Computed values

At the DFT (r2SCAN) level, Ni-site P at the NiSi<sub>2</sub>(111)–TiN(111) coincidence interface with Si and Ti terminations, respectively (one impurity atom per 0.88 nm², near-coincidence match of 7:12 surface cells, in-plane rotation 10.9°, misfit accommodated by straining TiN -2.8% and -2.8%) (remark: not checked against measurements; an idealized interface, with no sites tried inside the TiN) shows a lowest segregation energy, referenced to a substitutional site in bulk NiSi<sub>2</sub> (negative values favour segregation) of -1.73 eV. At the DFT (r2SCAN) level, Ru substituting for Ni at the coincidence interface of Si-terminated NiSi2(111) with O-terminated α-quartz SiO2(0001) (solute occupying an Ni site 2.3 Å from the interface plane, one per 0.88 nm², surface cells matched 7:4, rotated by 19.1°, SiO<sub>2</sub> strained 2.4% and 2.4%) (remark: not checked against measurements; an idealized interface, with no sites tried inside the SiO2; the partner has distorted) shows an E<sub>seg</sub> vs. substitutional solute in bulk NiSi<sub>2</sub> (E<sub>seg</sub> < 0: segregation favored) of 0.60 eV.